Simulation summary

## Ru-doped Cu Σ5 (210)[001] symmetric tilt grain boundary (fcc), one solute atom per 0.86 nm²
r²SCAN results
remark: not checked against measurements
free surface segregation energy E$_{seg}$ (bulk Cu substitutional reference, as-cleaved solute site, exothermic negative): 0.79 eV

## magnesium at the coincidence-lattice interface of copper (111) with the titanium-terminated (111) face of TiN, one solute atom per 0.66 nm², matched at 4:3 surface cells, rotated by 30°, TiN strained by -2.4% and -2.4%
r²SCAN results
remark: not checked against measurements; an idealized interface, with no sites tried inside the TiN; the conductor would break within itself first
solute free-surface segregation energy, Cu fracture surface vs bulk Cu substitutional site (negative if favourable): -0.60 eV